* SiH3SiH2 on SiCl-covered, Si-terminated CoSi2(111) (SiCl coverage 5.4 nm⁻²), 1.12 nm² surface supercell: rev-vdW-DF2 net QTAIM charge on the adsorbate 0.05 e, work function change upon adsorption, ΔΦ -0.01 eV, maximum harmonic vibrational wavenumber of the adsorbate 2154 cm^-1
* CH3COOH* on bare AlN(10-10), coverage 1.08 × 10¹⁴ cm⁻², molecular state: r2SCAN+rVV10 (remark: at best metastable, as a reacted form is lower in r2SCAN+rVV10) net atoms-in-molecules (Bader) charge on the adsorbate -0.58 e, vacuum level shift ΔE_vac due to adsorption 0.70 eV
* Me-amd adsorbed on Si-terminated MnP-type RhSi(011) (axes b < a < c), Me-amd: N,N'-dimethylacetamidinate: rev-vdW-DF2 net QTAIM charge on the adsorbate -0.84 e, Δφ on adsorption at 1.58 nm² per adsorbate -1.09 eV, maximum harmonic vibrational wavenumber of the adsorbate 3090 cm^-1
* SiMe3(NEt2) adsorbed on TiN(111), with a full layer of O in the places of the next N, coverage 1.08 × 10¹⁴ cm⁻², molecular state: r2SCAN+rVV10 (remark: an idealized termination; a bond of the surface opens) net atoms-in-molecules (Bader) charge on the adsorbate 0.19 e, adsorption-induced work function change -2.68 eV
* H2O adsorbed on Ru(0001) already carrying 9.8 CO adsorbates per square nanometre, 1.02 nm² surface supercell: rev-vdW-DF2 net QTAIM charge on the adsorbate 0.10 e, work function change upon adsorption, ΔΦ -0.30 eV, maximum harmonic vibrational wavenumber of the adsorbate 3448 cm^-1
* SiH2(NHtBu)2 adsorbed on amorphous Si3N4 with 4.3 NH2 and 4.3 NH per nm², coverage 0.43 × 10¹⁴ cm⁻², molecular state: r2SCAN+rVV10 (remark: one small patch, and a learned potential made the glass; the surface is metastable, as it has a lower form) net atoms-in-molecules (Bader) charge on the adsorbate -0.02 e, vacuum level shift ΔE_vac due to adsorption 0.11 eV
* W(NtBu)2(NMe2)2 adsorbed on amorphous SiO2 with 4.1 Si-CH3 per nm², coverage 0.34 × 10¹⁴ cm⁻², molecular state: r2SCAN+rVV10 (remark: one small patch, and a learned potential made the glass) net atoms-in-molecules (Bader) charge on the adsorbate 0.02 e, vacuum level shift ΔE_vac due to adsorption 0.04 eV
* AlCpCl adsorbed on Al/Rh-terminated RhAl(110): rev-vdW-DF2 (remark: some starts fell apart, so it may be short-lived) net QTAIM charge on the adsorbate 0.19 e, Δφ on adsorption at 1.01 nm² per adsorbate -0.28 eV, maximum harmonic vibrational wavenumber of the adsorbate 3094 cm^-1